Calculated properties

r2SCAN+rVV10 predicts that Hg7Cd24TcTe32 (P-43m) has a shear modulus of 13 GPa and a Young's modulus of 36 GPa. r²SCAN predicts that α-YSF (P4/nmm, No. 129) has a shear modulus of 61 GPa and a Young's modulus of 155 GPa. r²SCAN gives Ca₂DyPd₃ (Cmmm, No. 65) a shear modulus of 27 GPa and a Young's modulus of 72 GPa. r²SCAN predicts that Y₂NiGaSi₅ (Amm2, No. 38) has a shear modulus of 59 GPa and a Young's modulus of 146 GPa. r²SCAN predicts that Sc₄HfN₄ (R3̄m, No. 166) has a shear modulus of 97 GPa and a Young's modulus of 242 GPa. r²SCAN gives BaNiTeO₆ (P312, No. 149) a shear modulus of 48 GPa and a Young's modulus of 124 GPa. r²SCAN gives Y₅Nb₂O₁₂ (C2/m, No. 12) a shear modulus of 73 GPa and a Young's modulus of 189 GPa. r²SCAN predicts that Hf₂Nb₃Si₄ (P2₁/c, No. 14) has a shear modulus of 117 GPa and a Young's modulus of 290 GPa. r²SCAN predicts that Y₄N₂Te₂S (C2/m, No. 12) has a shear modulus of 36 GPa and a Young's modulus of 92 GPa. r²SCAN predicts that Ag₂Zn₃ (C2/m, No. 12) has a shear modulus of 26 GPa and a Young's modulus of 73 GPa. r2SCAN+rVV10 gives stannite-type Cu₂HgSnTe₄ a shear modulus of 20 GPa and a Young's modulus of 54 GPa. r²SCAN gives Zr3PbN (Cmcm) a shear modulus of 51 GPa and a Young's modulus of 135 GPa. r2SCAN+rVV10 gives RbSmGeSe₄ (P2₁2₁2₁, No. 19) a shear modulus of 11 GPa and a Young's modulus of 30 GPa. r2SCAN+rVV10 predicts that Zn3In2Te6 (C2) has a shear modulus of 20 GPa and a Young's modulus of 50 GPa. r²SCAN predicts that Zr₁₅N₁₆ (P1̄, No. 2) has a shear modulus of 156 GPa and a Young's modulus of 387 GPa. r²SCAN predicts that Nb₅W₃ (R3̄m, No. 166) has a shear modulus of 59 GPa and a Young's modulus of 163 GPa. r2SCAN+rVV10 predicts that Sr₃Ir (Pnma, No. 62) has a shear modulus of 15 GPa and a Young's modulus of 37 GPa. r2SCAN+rVV10 gives La3Pd5Si (Imma) a shear modulus of 27 GPa and a Young's modulus of 75 GPa. r²SCAN gives TiCu₃Al (P2₁/m, No. 11) a shear modulus of 44 GPa and a Young's modulus of 119 GPa. r2SCAN+rVV10 predicts that SrPbSe₂ (P4/mmm, No. 123) has a shear modulus of 28 GPa and a Young's modulus of 71 GPa. r²SCAN gives Pr₂Rh₅B₄ (Fmmm, No. 69) a shear modulus of 94 GPa and a Young's modulus of 241 GPa. r²SCAN gives ZrTa₃N₆ (Pmc2₁, No. 26) a shear modulus of 174 GPa and a Young's modulus of 445 GPa. r2SCAN+rVV10 gives TmGaTe2 (R-3m) a shear modulus of 27 GPa and a Young's modulus of 65 GPa. r²SCAN gives MnAl₇Ru₈O₃₂ (P1̄, No. 2) a shear modulus of 117 GPa and a Young's modulus of 301 GPa. r²SCAN gives MnNi₄Zn₃ (R3̄m, No. 166) a shear modulus of 67 GPa and a Young's modulus of 176 GPa. r²SCAN predicts that NiRuGa2 (P4/mmm) has a shear modulus of 89 GPa and a Young's modulus of 233 GPa. r²SCAN gives NaLa₂Rh₃PdGe₃ (P4̄m2, No. 115) a shear modulus of 32 GPa and a Young's modulus of 87 GPa. r2SCAN+rVV10 gives Ga2Te3 (Imm2) a shear modulus of 19 GPa and a Young's modulus of 47 GPa. r²SCAN gives Mn₁₄FeGa (Cmmm, No. 65) a shear modulus of 54 GPa and a Young's modulus of 135 GPa. r²SCAN predicts that chalcopyrite ZnSnAs2 (I-42d) has a shear modulus of 36 GPa and a Young's modulus of 90 GPa. As measured, ZnSnAs2 (I-42d) has a Young's modulus of 97.7 GPa. r2SCAN+rVV10 gives KNaNdNbO₅ (P4/nmm, No. 129) a shear modulus of 41 GPa and a Young's modulus of 106 GPa. r²SCAN predicts that CaIn₂P₂ (P6₃/mmc, No. 194) has a shear modulus of 40 GPa and a Young's modulus of 98 GPa.